rhodochrosite (MnCO3), under uniaxial strain of +2% in the [0001] direction; PBEsol (remark: doubtful); hole effective mass (harmonic mean over directions): 3.196 m0